HSE run on In2AsN (space group P4/mmm) (remark: doubtful: the cell and its end members may not have kept one structure) finished: energy of mixing from InN and InAs in the Fm-3m structure = 499.0 meV/atom